Simulation summary

r²SCAN gives GeTi2 (P-62m, #189) a bulk modulus of 141 GPa.

r²SCAN+rVV10 gives tetragonal LaOF (101)/cubic Ge (111) a work of separation of 1.21 J/m², a shortest distance across of 1.85 Å and an interface dipole of -1.32 eV.

r²SCAN+rVV10 predicts that rhombohedral BaSnF6 (01-12)/cubic BaSnO3 (110) has a work of separation of 1.45 J/m², a shortest distance across of 1.91 Å and an interface dipole of -0.335 eV.

r²SCAN predicts that the (11-21) surface of YNiAl (P-62m) (no spin) has a surface energy of 1.40 J/m2.